Calculated properties

1. tetragonal LaPtGe2Al (space group I4mm, tetragonal), same cell size and shape as LaPtGe2Si: HSE06 density of states within about 0.2 eV of the Fermi level 0.294 states/eV per atom
2. hexagonal InP (space group P-6m2, hexagonal): PBEsol density of states within about 0.2 eV of the Fermi level 0.480 states/eV per atom, mean Fermi velocity 8.686 10⁵ m/s, shear modulus (Hill average) 25.86 GPa, Young's modulus (Hill average) 69.46 GPa, energy relative to the zinc blende structure 347.5 meV/atom, Poisson's ratio (Hill average) 0.343; vs experimental value: InP (F-43m): shear modulus = 34 GPa, Young's modulus = 89 GPa, Poisson's ratio = 0.36
3. orthorhombic Ca2Pd4SiGeSb2 (space group Amm2, orthorhombic), same cell size and shape as Ca2Pd4SiGeAs2: PBEsol density of states within about 0.2 eV of the Fermi level 0.410 states/eV per atom
4. rhombohedral Nb2V2C3 (space group R3m, rhombohedral): rev-vdW-DF2 density of states within about 0.2 eV of the Fermi level 0.613 states/eV per atom